Simulation summary

Formula, Symmetry, System, Functional, Remark, Result
intermetallic Ti₂NbAu, No. 123, -, r²SCAN, -, lowest zone-center optical phonon frequency (negative if imaginary) 111.8 cm-1
HfSeH₂, No. 166, -1% (0001) biaxial strain, DD-r²SCANH, -, calculated E_gap 1.38 eV
molybdenum tungsten nitride (MoW₂N₆), No. 21, -, r²SCAN+D3(BJ), -, calculated E_gap 0.92 eV
intermetallic CaTiNi₂, No. 123, -, RPA@r²SCAN, -, formation energy from the elements -0.16 eV/atom
nickel (Ni), No. 223, -, HSE12, doubtful: the result may have an error that comes from the set-up or the analysis; without LO-TO splitting, highest Γ-point phonon frequency 397 cm-1
half-Heusler TaRuSb, -, -, PET-OMat-S (machine-learned potential), -, average lattice thermal conductivity at 300 K 14.65 W/(m K); orientation-averaged phonon thermal conductivity at 300 K for isotopically pure material 14.83 W/(m K)
ZrNiGe, Pnma, on the lattice of TiNiGe, PBEsol, -, DOS near EF (about ±0.4 eV) 0.428 states/eV per atom
lanthanum gold zinc germanide (LaAu₂ZnGe₂), No. 164, -, HSE06, -, calculated E_gap 0.00 eV
Cd2AgZn, Pm, -, PET-OMAD-S (machine-learned potential), without LO-TO splitting, highest Γ-point phonon frequency 181 cm-1
CuInSTe, No. 24, -, MACE-MPA-0+D3(BJ) (machine-learned potential), without LO-TO splitting, highest Γ-point phonon frequency 275 cm-1
ordered Cd₀.₈Hg₀.₂S, No. 82, -, PBEsol, -, "c13 54.86 GPa; c33 73.78 GPa; c44 25.88 GPa; νH 0.371; longitudinal acoustic velocity (polycrystalline average) 3.942 km s⁻¹; speed of sound (shear waves, polycrystal) 1.786 km s⁻¹"
MgRh5, P-62m, -1% biaxial strain in the (0001) plane, HSE06, -, calculated E_gap 0.00 eV
In2ZnSnN4, Pm, -, PBEsol, -, formation energy from the elements 0.01 eV/atom
CdHg₄Se₂Te₃, No. 160, -, AM05, -, formation energy from the elements -0.23 eV/atom
Pb4GeSn3, P-43m, -, BLYP, -, bulk modulus K 26 GPa
scandium indium zinc selenide (ScInZnSe₃), No. 63, -, PET-OMAD-S (machine-learned potential), -, volume 23.5 Å³/atom
CdZn3Se2Te2, Cm, +1.2% biaxial strain in the (001) plane, r²SCAN, -, ΔE vs. the undeformed cell 1.875 meV atom⁻¹; avg. in-plane stress (+ = tension) 0.910 GPa
vanadium(II) selenide (VSe), No. 62, -, HSE06, -, calculated E_gap 0.00 eV
Ag5Sn, C2, -1% biaxial strain in the (100) plane, PBEsol, -, DOS near EF (about ±0.2 eV) 0.272 states/eV per atom; ΔE vs. the undeformed cell 1.292 meV atom⁻¹; avg. in-plane stress (+ = tension) -1.216 GPa
NaCaTeI, R3m, -, PBEsol, -, calculated E_gap 2.53 eV
GaAlNP, P-4m2, -, PET-OMat-S (machine-learned potential), -, formation energy from the elements -0.51 eV/atom
RbTaSI₃Cl, No. 1, -, r²SCAN, -, volume 38.1 Å³/atom
intermetallic Cu₂In, No. 63, "under biaxial strain of +1.5% in the (001) plane, other dimensions fixed", r²SCAN, -, calculated E_gap 0.00 eV
Bi2Ge2O7, C2/m, at 12 GPa, PBEsol, without LO-TO splitting, highest Γ-point phonon frequency 850 cm-1